Relaxed structures from a DFT study of gaseous Y(iPr)Cl2; name: dichloro(isopropyl)yttrium

They can include metastable forms and fragments. An ion may have rearranged or come apart. Learned potentials proposed many of the starting structures.

The neutral form of Y(iPr)Cl2 (3 C, 2 Cl, 7 H and 1 Y atoms, singlet), relaxed in ωB97X-D3(BJ):
13
pbc="F F F"
Y 0.638 1.513 0.552
C -0.934 -0.052 -1.125
C 0.4 -0.47 -0.512
C 0.172 -1.192 0.812
H -1.694 -0.856 -1.147
H -1.449 0.76 -0.537
H -0.824 0.358 -2.14
H 1.034 -1.037 -1.204
H -0.21 -0.507 1.627
H -0.611 -1.972 0.776
H 1.093 -1.632 1.222
Cl 2.235 1.54 2.425
Cl 0.15 3.547 -0.751

The cation of Y(iPr)Cl2 (3 C, 2 Cl, 7 H and 1 Y atoms, charge +1, doublet), relaxed in ωB97X-D3(BJ):
13
pbc="F F F"
Y 0.968 1.478 0.399
C -1.043 0.18 -0.76
C 0.168 -0.7 -0.619
C 0.47 -1.4 0.67
H -1.916 -0.421 -1.079
H -1.384 0.636 0.197
H -0.93 0.953 -1.544
H 0.633 -1.069 -1.542
H 0.293 -0.785 1.579
H -0.232 -2.249 0.801
H 1.483 -1.831 0.696
Cl -0.01 2.126 2.474
Cl 1.499 3.083 -1.272

The anion of Y(iPr)Cl2 (3 C, 2 Cl, 7 H and 1 Y atoms, charge -1, doublet), relaxed in ωB97X-D3(BJ):
13
pbc="F F F"
Y 0.354 1.66 0.769
C -1.207 -0.155 -0.853
C 0.275 -0.282 -0.508
C 0.5 -1.23 0.668
H -1.747 -1.125 -0.915
H -1.778 0.415 -0.075
H -1.362 0.388 -1.8
H 0.883 -0.553 -1.383
H 0.148 -0.795 1.638
H -0.056 -2.19 0.594
H 1.569 -1.459 0.81
Cl 2.643 1.751 1.823
Cl -0.222 3.574 -0.769

The neutral form of Y(iPr)Cl (3 C, 1 Cl, 7 H and 1 Y atoms, doublet), relaxed in ωB97X-D3(BJ):
12
pbc="F F F"
Y 0.656 -1.373 -1.193
C 1.019 0.581 0.75
C -0.27 -0.192 0.509
C -1.184 0.566 -0.443
H 0.872 1.652 0.936
H 1.707 0.576 -0.137
H 1.605 0.163 1.572
H -0.765 -0.494 1.427
H -2.189 0.139 -0.48
H -1.269 1.639 -0.225
H -0.819 0.558 -1.504
Cl 0.636 -3.816 -1.212

The cation of Y(iPr)Cl (3 C, 1 Cl, 7 H and 1 Y atoms, charge +1, singlet), relaxed in ωB97X-D3(BJ):
12
pbc="F F F"
Y 0.681 -1.156 -1.237
C 1.038 0.549 0.781
C -0.255 -0.181 0.48
C -1.213 0.539 -0.449
H 0.958 1.639 0.82
H 1.852 0.404 -0.003
H 1.502 0.192 1.701
H -0.724 -0.645 1.34
H -2.235 0.178 -0.339
H -1.206 1.629 -0.371
H -0.994 0.384 -1.558
Cl 0.595 -3.53 -1.163

The anion of Y(iPr)Cl (3 C, 1 Cl, 7 H and 1 Y atoms, charge -1, singlet), relaxed in ωB97X-D3(BJ):
12
pbc="F F F"
Y -1.763 -1.245 -1.314
C 0.695 -0.726 0.932
C 0.248 -0.235 -0.452
C 0.299 1.298 -0.496
H 0.737 -1.821 0.989
H 1.691 -0.346 1.219
H -0.005 -0.395 1.711
H 0.996 -0.607 -1.185
H 1.292 1.699 -0.225
H 0.051 1.693 -1.489
H -0.42 1.737 0.208
Cl -3.823 -1.053 0.102
